Calculated properties

Calculations on BiInSb$_{2}$S$_{6}$ (Cm) (pressure: 4 GPa) with HSE06+D3(BJ) yield a calculated smallest direct gap of 1.233 eV. Calculations on MoRh$_{6}$Al (P4/mmm) with r2SCAN+SOC yield a volume of 13.8 Å³/atom. Calculations on ordered In$_{0.5}$Al$_{0.5}$P$_{0.5}$Sb$_{0.5}$ (Pmm2) (-1% equibiaxial strain in (001)) with PBEsol yield a volume of 26.6 Å³/atom. Calculations on Ti$_{6}$Ga$_{2}$C (P4/mmm) (+1% axial strain in the [001] direction) with r2SCAN (remark: without LO-TO splitting) yield a top optical phonon of 711 cm-1.